Relaxed structures from a DFT study of Ag on Mg's site in MgZnSe2 (P-4m2)

They can include metastable forms and reference structures, such as a clean host or a free molecule. Learned potentials proposed many of the starting structures, and made any amorphous part.

A periodic cell (1 Ag, 11 Mg, 24 Se and 12 Zn atoms, net moment 1 μB), relaxed in HSE06 with forces of up to 0.12 eV/Å left:
48
Lattice="-4.0806 -8.1612 -5.8158 4.0806 -8.1612 5.8158 -8.1612 4.0806 5.8158" pbc="T T T"
Zn -6.149 -6.135 -2.879
Se -2.046 -12.263 -1.548
Se -6.142 -8.157 -1.484
Se -2.019 -8.151 -1.482
Se -6.111 -4.078 -1.523
Se -2.047 -4.064 -1.534
Mg -4.082 -8.151 0.004
Mg -8.178 -4.079 -0.024
Mg -4.079 -4.077 0.003
Se -0.011 -10.265 1.475
Se -4.063 -10.2 1.494
Se -8.159 -6.104 1.526
Se -4.085 -6.114 1.522
Se -0.018 -6.064 1.485
Se -8.15 -2.045 1.512
Se -4.087 -2.035 1.521
Se 0.015 -14.332 1.605
Se -0.005 -1.994 1.618
Zn -6.104 -10.215 2.88
Zn -2.032 -10.207 2.894
Zn -10.162 -6.094 2.945
Zn -6.119 -6.117 2.915
Zn -2.039 -6.12 2.9
Zn -10.15 -2.052 2.936
Zn -6.124 -2.037 2.918
Zn -2.083 -2.024 2.947
Se -6.085 -12.239 4.24
Se 1.992 -8.179 4.217
Se -6.118 -8.175 4.277
Se -2.044 -8.166 4.272
Se -6.118 -4.077 4.303
Se -2.038 -4.086 4.296
Se -6.123 0.021 4.285
Mg -8.162 -8.251 5.777
Mg -4.079 -8.17 5.797
Mg 0.013 -8.175 5.78
Ag 4.058 -8.167 5.813
Mg -8.141 -4.081 5.843
Mg -4.076 -4.083 5.814
Mg 0.009 -4.085 5.809
Mg -4.107 0.009 5.835
Mg -8.166 0.087 5.788
Se -4.075 -6.132 7.308
Se 0.021 -6.139 7.307
Se -4.08 -2.041 7.322
Zn -6.127 -6.122 8.672
Zn -2.027 -6.104 8.691
Zn -6.133 -2.064 8.684

A periodic cell (1 Ag, 11 Mg, 24 Se and 12 Zn atoms, charge +1, net moment 2 μB), relaxed in HSE06:
48
Lattice="-4.0806 -8.1612 -5.8158 4.0806 -8.1612 5.8158 -8.1612 4.0806 5.8158" pbc="T T T"
Zn -6.161 -6.129 -2.851
Se -2.034 -12.262 -1.518
Se -6.133 -8.159 -1.487
Se -2.034 -8.161 -1.475
Se -6.189 -4.078 -1.497
Se -2.078 -4.065 -1.51
Mg -4.075 -12.239 -0.003
Mg -4.088 -8.158 0.024
Mg -8.246 -4.078 0.035
Mg -4.124 -4.085 0.018
Ag -0.006 -0.002 -0.001
Se -0.006 -10.253 1.508
Se -4.06 -10.212 1.525
Se -8.174 -6.118 1.531
Se -4.082 -6.12 1.532
Se 0.005 -6.077 1.503
Se -8.179 -2.027 1.518
Se -4.083 -2.037 1.52
Se 0.002 -14.319 1.618
Se 0 -2.008 1.62
Zn -6.131 -10.154 2.851
Zn -2.03 -10.212 2.92
Zn -6.122 -6.109 2.911
Zn -2.033 -6.119 2.898
Zn -6.134 -2.039 2.902
Zn -10.157 -6.103 2.965
Zn -10.16 -2.053 2.963
Zn -2.092 -2.027 2.956
Se -6.171 -12.247 4.183
Se 2.097 -8.171 4.175
Se -6.098 -8.167 4.282
Se -1.959 -8.162 4.282
Se -6.129 -4.073 4.29
Se -2.027 -4.088 4.291
Se -6.139 0.012 4.277
Mg -8.135 -8.228 5.783
Mg -4.034 -8.181 5.772
Mg 0.08 -8.168 5.826
Mg -8.143 -4.084 5.83
Mg -4.082 -4.077 5.785
Mg -4.111 0.026 5.807
Mg -8.173 0.06 5.782
Se -4.077 -6.137 7.276
Se 0.019 -6.12 7.325
Se -4.073 -2.029 7.289
Zn -6.097 -6.182 8.654
Zn -2.056 -6.166 8.652
Zn -6.096 -1.997 8.655

A periodic cell (1 Ag, 11 Mg, 24 Se and 12 Zn atoms, charge +3), relaxed in HSE06 with forces of up to 0.24 eV/Å left:
48
Lattice="-4.0806 -8.1612 -5.8158 4.0806 -8.1612 5.8158 -8.1612 4.0806 5.8158" pbc="T T T"
Zn -6.311 -6.207 -2.984
Se -6.076 -4.174 -1.627
Se -2.187 -12.085 -1.547
Se -6.145 -8.154 -1.546
Se -2.038 -8.151 -1.462
Se -2.036 -4.143 -1.441
Mg -8.173 -8.142 -0.005
Mg -4.129 -8.074 -0.002
Mg -8.065 -4.086 -0.034
Mg -4.144 -4.127 0.021
Mg 0.033 -8.209 0.061
Mg 0.037 -4.18 0.082
Se -0.569 -14.577 0.867
Se -8.086 -1.995 1.419
Se -0.035 -10.311 1.511
Se -4.051 -10.115 1.497
Se -8.132 -6.096 1.495
Se -4.075 -2.059 1.49
Se 0.059 -6.201 1.631
Se -4.063 -6.105 1.56
Se -0.073 -2.201 1.741
Zn -6.095 -10.019 2.808
Zn -2.07 -10.241 2.929
Zn -6.097 -6.068 2.918
Zn -2.029 -6.142 2.932
Zn -10.115 -5.981 2.862
Zn -6.086 -2.032 2.888
Zn -2.195 -2.087 3.034
Zn -9.631 -2.088 3.206
Se -5.967 -12.141 4.114
Se -1.928 -8.201 4.277
Se -6.089 -8.106 4.302
Se -2.141 -4.127 4.343
Se -6.18 -4.038 4.283
Se -6.149 -0.007 4.318
Se 2.369 -7.601 4.93
Mg -8.218 -8.123 5.622
Mg -3.992 -8.083 5.74
Mg -4.187 -4.013 5.823
Mg -0.126 -3.974 5.833
Ag -7.573 3.486 5.828
Mg -0.03 -8.117 5.94
Se -4.111 -6.074 7.323
Se -0.178 -6.021 7.34
Se -4.094 -1.998 7.364
Zn -6.125 -6.669 8.391
Zn -2.17 -6.157 8.789
Zn -6.062 -1.872 8.774

A periodic cell (1 Ag, 11 Mg, 24 Se and 12 Zn atoms, charge +2, net moment 1 μB), relaxed in HSE06 with forces of up to 0.23 eV/Å left:
48
Lattice="-4.0806 -8.1612 -5.8158 4.0806 -8.1612 5.8158 -8.1612 4.0806 5.8158" pbc="T T T"
Zn -6.345 -6.196 -3.006
Se -6.059 -4.177 -1.626
Se -2.151 -12.058 -1.527
Se -2.031 -8.157 -1.473
Se -6.157 -8.144 -1.546
Se -2.019 -4.147 -1.437
Mg -8.071 -4.092 -0.06
Mg -8.177 -8.129 0
Mg -4.127 -8.08 -0.017
Ag -11.654 -4.663 0.012
Mg -4.132 -4.123 0.02
Mg 0.036 -8.219 0.058
Mg 0.054 -4.176 0.106
Se -0.604 -14.577 0.881
Se -8.082 -2.003 1.419
Se -0.035 -10.32 1.51
Se -4.061 -10.118 1.484
Se -8.139 -6.08 1.497
Se -4.076 -2.054 1.488
Se 0.063 -6.218 1.63
Se -4.066 -6.11 1.557
Se -0.076 -2.211 1.713
Zn -6.104 -10.049 2.821
Zn -10.155 -6.009 2.848
Zn -2.085 -10.246 2.923
Zn -6.11 -6.073 2.918
Zn -2.029 -6.136 2.936
Zn -6.08 -2.017 2.89
Zn 2.09 -5.925 2.989
Zn -2.17 -2.076 3.016
Zn -9.637 -2.091 3.2
Se -5.948 -12.136 4.132
Se -1.934 -8.205 4.278
Se -6.092 -8.108 4.305
Se -2.132 -4.118 4.344
Se -6.167 -4.036 4.285
Se -6.153 0 4.318
Se 2.358 -7.575 4.922
Mg -8.22 -8.163 5.642
Mg -3.998 -8.087 5.745
Mg -4.171 -4.01 5.836
Mg -0.094 -4.001 5.827
Mg -0.007 -8.112 5.921
Se -4.111 -6.079 7.333
Se -0.207 -6.047 7.325
Se -4.107 -1.985 7.366
Zn -6.126 -6.663 8.401
Zn -2.148 -6.124 8.803

A periodic cell (12 Mg, 24 Se and 12 Zn atoms), relaxed in DD-RSH-CAM:
48
Lattice="-4.0806 -8.1612 -5.8158 4.0806 -8.1612 5.8158 -8.1612 4.0806 5.8158" pbc="T T T"
Zn -2.04 -10.201 -2.908
Zn -6.121 -6.121 -2.909
Zn -2.04 -6.12 -2.908
Se -2.04 -12.242 -1.506
Se -6.122 -8.161 -1.507
Se -2.04 -8.161 -1.506
Se -6.122 -4.08 -1.507
Se -2.04 -4.08 -1.506
Mg 0 -12.242 0
Mg -4.081 -8.161 -0.001
Mg 0 -8.161 0
Mg -8.161 -4.081 0.001
Mg -4.081 -4.08 0
Mg 0 -4.08 0
Mg 0 0 0
Se 0 -14.282 1.506
Se -4.081 -10.201 1.505
Se 0 -10.201 1.506
Se -8.161 -6.121 1.506
Se -4.081 -6.121 1.505
Se 0 -6.121 1.506
Se -8.161 -2.04 1.506
Se -4.081 -2.04 1.505
Se 0 -2.04 1.506
Zn -6.12 -10.202 2.908
Zn -2.04 -10.201 2.907
Zn 2.041 -10.201 2.908
Zn -6.12 -6.122 2.908
Zn -2.04 -6.121 2.907
Zn 2.041 -6.12 2.908
Zn -6.12 -2.041 2.908
Zn -2.04 -2.04 2.907
Se -6.121 -12.242 4.31
Se -6.121 -8.162 4.31
Se -2.041 -8.161 4.309
Se 2.04 -8.161 4.31
Se -6.121 -4.081 4.31
Se -2.041 -4.08 4.309
Se -6.121 -0.001 4.31
Mg -4.081 -8.161 5.816
Mg 0 -8.161 5.815
Mg -4.08 -4.081 5.816
Mg 0 -4.08 5.815
Mg -4.08 0 5.816
Se -4.08 -6.121 7.322
Se 0 -6.121 7.321
Se -4.08 -2.04 7.322
Zn -2.04 -6.122 8.724

The host's own cell (1 Mg, 2 Se and 1 Zn atoms), relaxed in DD-RSH-CAM with the lattice held:
4
Lattice="4.0806 0 0 0 4.0806 0 0 0 5.8158" pbc="T T T"
Mg 0 0 0
Se 0 2.04 1.506
Zn 2.04 2.04 2.908
Se 2.04 0 4.31

A periodic cell (1 Ag, 11 Mg, 24 Se and 12 Zn atoms, charge -1), relaxed in DD-RSH-CAM:
48
Lattice="-4.0806 -8.1612 -5.8158 4.0806 -8.1612 5.8158 -8.1612 4.0806 5.8158" pbc="T T T"
Zn -2.062 -10.222 -2.894
Zn -6.094 -6.1 -2.91
Zn -2.061 -6.097 -2.899
Se -2.026 -12.272 -1.507
Se -6.13 -8.157 -1.505
Se -2.032 -8.156 -1.51
Se -6.124 -4.063 -1.486
Se -2.033 -4.053 -1.5
Mg -4.078 -8.153 -0.021
Mg -0.004 -8.161 -0.004
Mg -8.196 -4.075 -0.012
Mg -4.073 -4.067 0
Mg 0.001 -4.03 0.011
Se -4.062 -10.195 1.479
Se -0.016 -10.213 1.475
Se -8.17 -6.114 1.513
Se -4.078 -6.118 1.504
Se -0.021 -6.11 1.475
Se -8.167 -2.041 1.514
Se -4.077 -2.038 1.521
Se 0.008 -14.236 1.566
Se 0.003 -2.078 1.572
Zn -6.108 -10.226 2.889
Zn -2.033 -10.204 2.903
Zn 2.019 -10.182 2.895
Zn -6.124 -6.125 2.901
Zn -2.031 -6.127 2.908
Zn 2.016 -6.147 2.895
Zn -2.016 -2.057 2.917
Zn -6.124 -2.033 2.905
Se -6.068 -12.242 4.238
Se 1.986 -8.165 4.238
Se -6.119 -8.17 4.291
Se -2.045 -8.166 4.307
Se -6.119 -4.082 4.305
Se -2.047 -4.102 4.329
Se -6.124 0.008 4.3
Mg -8.154 -8.207 5.822
Mg -4.087 -8.171 5.81
Mg 0.031 -8.173 5.793
Mg -4.086 -4.089 5.83
Mg 0.016 -4.096 5.811
Mg -4.088 0.009 5.813
Se -4.083 -6.137 7.315
Se 0.026 -6.139 7.307
Se -4.088 -2.034 7.31
Zn -2.018 -6.101 8.707
Ag -4.084 -4.076 11.617

A periodic cell (1 Ag, 11 Mg, 24 Se and 12 Zn atoms, net moment 1 μB), relaxed in DD-RSH-CAM:
48
Lattice="-4.0806 -8.1612 -5.8158 4.0806 -8.1612 5.8158 -8.1612 4.0806 5.8158" pbc="T T T"
Zn -6.164 -6.132 -2.875
Se -2.048 -12.271 -1.528
Se -6.141 -8.154 -1.468
Se -2.019 -8.154 -1.467
Se -6.105 -4.077 -1.509
Se -2.049 -4.055 -1.518
Mg -4.081 -8.15 0.007
Mg -8.172 -4.077 -0.029
Mg -4.078 -4.076 0.006
Se -0.014 -10.27 1.458
Se -4.064 -10.2 1.475
Se -8.161 -6.102 1.506
Se -4.088 -6.112 1.51
Se -0.015 -6.059 1.47
Se -8.151 -2.044 1.495
Se -4.087 -2.032 1.504
Se 0.015 -14.32 1.613
Se -0.004 -2.004 1.624
Zn -6.103 -10.224 2.877
Zn -2.036 -10.21 2.889
Zn -6.125 -6.119 2.917
Zn -2.039 -6.124 2.897
Zn -10.138 -2.047 2.948
Zn -6.124 -2.032 2.914
Zn -10.151 -6.102 2.955
Zn -2.095 -2.024 2.956
Se 1.976 -8.179 4.225
Se -6.069 -12.24 4.253
Se -6.118 -8.183 4.288
Se -2.045 -8.17 4.285
Se -6.119 -4.075 4.314
Se -2.035 -4.091 4.31
Se -6.122 0.026 4.295
Mg -8.16 -8.25 5.771
Mg -4.08 -8.171 5.795
Mg 0.01 -8.175 5.777
Ag 4.059 -8.165 5.799
Mg -8.14 -4.082 5.844
Mg -4.076 -4.083 5.816
Mg 0.009 -4.087 5.812
Mg -4.11 0.011 5.833
Mg -8.163 0.086 5.78
Se -4.071 -6.135 7.296
Se 0.02 -6.141 7.287
Se -4.08 -2.039 7.306
Zn -6.129 -6.119 8.669
Zn -2.022 -6.097 8.691
Zn -6.132 -2.064 8.685

A periodic cell (1 Ag, 11 Mg, 24 Se and 12 Zn atoms, charge +1, net moment 2 μB), relaxed in DD-RSH-CAM:
48
Lattice="-4.0806 -8.1612 -5.8158 4.0806 -8.1612 5.8158 -8.1612 4.0806 5.8158" pbc="T T T"
Zn -6.169 -6.128 -2.843
Se -2.035 -12.263 -1.5
Se -6.132 -8.159 -1.469
Se -2.034 -8.16 -1.456
Se -6.191 -4.075 -1.48
Se -2.081 -4.064 -1.491
Mg -4.076 -12.238 -0.003
Mg -4.088 -8.158 0.027
Mg -8.24 -4.077 0.038
Mg -4.127 -4.086 0.019
Ag -0.007 -0.002 -0.001
Se -0.009 -10.253 1.491
Se -4.059 -10.213 1.51
Se -8.172 -6.118 1.514
Se -4.083 -6.12 1.517
Se 0.001 -6.077 1.486
Se -8.177 -2.026 1.501
Se -4.085 -2.037 1.504
Se 0.004 -14.304 1.621
Se 0 -2.026 1.624
Zn -6.131 -10.143 2.842
Zn -2.03 -10.211 2.92
Zn -6.121 -6.108 2.91
Zn -2.035 -6.12 2.898
Zn -6.133 -2.04 2.902
Zn -10.146 -6.104 2.975
Zn -10.149 -2.051 2.972
Zn -2.103 -2.027 2.965
Se -6.156 -12.247 4.179
Se 2.083 -8.172 4.171
Se -6.098 -8.164 4.299
Se -1.956 -8.161 4.296
Se -6.13 -4.073 4.305
Se -2.026 -4.09 4.306
Se -6.138 0.01 4.293
Mg -8.135 -8.223 5.781
Mg -4.032 -8.181 5.77
Mg 0.076 -8.168 5.827
Mg -8.142 -4.084 5.831
Mg -4.082 -4.077 5.782
Mg -4.109 0.025 5.807
Mg -8.174 0.054 5.778
Se -4.077 -6.137 7.255
Se 0.021 -6.12 7.307
Se -4.074 -2.03 7.27
Zn -6.098 -6.192 8.646
Zn -2.056 -6.178 8.643
Zn -6.098 -1.988 8.648

A periodic cell (1 Ag, 11 Mg, 24 Se and 12 Zn atoms, charge +3), relaxed in DD-RSH-CAM with forces of up to 0.23 eV/Å left:
48
Lattice="-4.0806 -8.1612 -5.8158 4.0806 -8.1612 5.8158 -8.1612 4.0806 5.8158" pbc="T T T"
Zn -6.302 -6.205 -2.978
Se -6.072 -4.17 -1.611
Se -2.197 -12.095 -1.533
Se -6.145 -8.153 -1.527
Se -2.039 -8.151 -1.44
Se -2.037 -4.132 -1.425
Mg -8.173 -8.142 -0.006
Mg -4.129 -8.073 0
Mg -8.054 -4.081 -0.033
Mg -4.142 -4.128 0.022
Mg 0.032 -8.213 0.062
Mg 0.032 -4.188 0.083
Se -0.562 -14.572 0.844
Se -8.094 -1.992 1.405
Se -0.04 -10.311 1.497
Se -4.047 -10.113 1.48
Se -8.134 -6.094 1.475
Se -4.065 -6.105 1.545
Se -4.075 -2.06 1.471
Se 0.054 -6.206 1.613
Se -0.075 -2.226 1.748
Zn -6.094 -10.009 2.8
Zn -2.07 -10.238 2.93
Zn -6.099 -6.066 2.918
Zn -2.033 -6.142 2.93
Zn -10.108 -5.981 2.874
Zn -6.087 -2.03 2.885
Zn -2.206 -2.088 3.042
Zn -9.643 -2.085 3.205
Se -5.943 -12.136 4.111
Se -1.927 -8.199 4.291
Se -6.088 -8.104 4.321
Se -6.182 -4.035 4.297
Se -6.153 -0.006 4.335
Se -2.142 -4.131 4.359
Se 2.365 -7.609 4.951
Mg -8.22 -8.114 5.617
Mg -3.988 -8.084 5.738
Mg -4.188 -4.014 5.822
Mg -0.132 -3.97 5.833
Ag -7.559 3.47 5.829
Mg -0.037 -8.118 5.943
Se -4.11 -6.074 7.303
Se -0.168 -6.016 7.324
Se -4.095 -1.998 7.345
Zn -6.126 -6.652 8.4
Zn -2.168 -6.163 8.778
Zn -6.065 -1.883 8.767

A periodic cell (1 Ag, 11 Mg, 24 Se and 12 Zn atoms, charge +3), relaxed in DD-RSH-CAM:
48
Lattice="-4.0806 -8.1612 -5.8158 4.0806 -8.1612 5.8158 -8.1612 4.0806 5.8158" pbc="T T T"
Zn -6.269 -6.176 -2.971
Se -2.277 -12.061 -1.644
Se -6.025 -4.149 -1.602
Se -6.144 -8.145 -1.536
Se -2.04 -8.103 -1.444
Se -2.013 -4.091 -1.394
Mg -8.173 -8.136 -0.013
Mg -4.137 -8.061 -0.007
Ag -11.606 -4.71 0.029
Mg -8.011 -4.059 -0.039
Mg -4.12 -4.091 0.047
Mg 0.029 -8.24 0.056
Mg 0.047 -4.246 0.124
Se -0.561 -14.562 0.85
Se -8.119 -1.982 1.407
Se -0.068 -10.352 1.459
Se -4.024 -10.09 1.471
Se -8.089 -6.075 1.453
Se -4.057 -6.095 1.546
Se -4.057 -2.013 1.486
Se 0.045 -6.274 1.628
Se 0.002 -2.324 1.828
Zn -6.084 -10.012 2.758
Zn -2.055 -10.215 2.939
Zn -2.044 -6.155 2.947
Zn -6.082 -6.077 2.922
Zn -10.005 -5.897 2.879
Zn -6.091 -2.034 2.869
Zn -2.202 -2.095 3.068
Zn -9.668 -2.034 3.206
Se -5.852 -12.193 4.042
Se -1.933 -8.194 4.329
Se -6.135 -8.131 4.305
Se -6.189 -4.041 4.284
Se -6.169 -0.043 4.349
Se -2.161 -4.142 4.37
Se 2.366 -7.619 4.95
Mg -8.299 -8.151 5.575
Mg -4.034 -8.091 5.717
Mg -4.201 -4.005 5.821
Mg -0.145 -3.958 5.835
Mg -0.017 -8.05 5.963
Se -4.156 -6.081 7.289
Se -4.102 -1.993 7.343
Se -0.194 -5.955 7.411
Zn -6.165 -6.662 8.389
Zn -2.245 -6.255 8.758
Zn -6.079 -1.929 8.769

A periodic cell (1 Ag, 11 Mg, 24 Se and 12 Zn atoms, charge +2, net moment 1 μB), relaxed in DD-RSH-CAM with forces of up to 0.24 eV/Å left:
48
Lattice="-4.0806 -8.1612 -5.8158 4.0806 -8.1612 5.8158 -8.1612 4.0806 5.8158" pbc="T T T"
Zn -6.339 -6.195 -3
Se -6.052 -4.174 -1.611
Se -2.158 -12.066 -1.515
Se -2.031 -8.158 -1.453
Se -6.156 -8.143 -1.528
Se -2.02 -4.138 -1.422
Mg -8.059 -4.086 -0.061
Mg -8.177 -8.129 0
Mg -4.127 -8.079 -0.017
Ag -11.644 -4.673 0.012
Mg -4.13 -4.124 0.02
Mg 0.035 -8.224 0.06
Mg 0.048 -4.185 0.107
Se -0.599 -14.574 0.864
Se -8.09 -2.001 1.406
Se -0.039 -10.321 1.497
Se -4.058 -10.116 1.467
Se -8.141 -6.077 1.479
Se -4.068 -6.11 1.542
Se -4.074 -2.054 1.469
Se 0.059 -6.224 1.614
Se -0.08 -2.233 1.715
Zn -6.102 -10.042 2.815
Zn -2.086 -10.244 2.922
Zn -6.112 -6.073 2.918
Zn -2.031 -6.136 2.936
Zn -10.151 -6.011 2.857
Zn -6.08 -2.015 2.886
Zn 2.088 -5.933 2.984
Zn -2.178 -2.078 3.023
Zn -9.651 -2.089 3.196
Se -5.926 -12.132 4.132
Se -1.933 -8.203 4.291
Se -6.092 -8.107 4.324
Se -6.169 -4.033 4.299
Se -6.157 0.001 4.334
Se -2.134 -4.121 4.361
Se 2.356 -7.582 4.939
Mg -8.225 -8.158 5.639
Mg -3.994 -8.088 5.742
Mg -4.172 -4.011 5.836
Mg -0.098 -3.999 5.828
Mg -0.011 -8.11 5.923
Se -4.109 -6.079 7.315
Se -0.2 -6.044 7.31
Se -4.107 -1.985 7.348
Zn -6.127 -6.644 8.412
Zn -2.145 -6.125 8.795
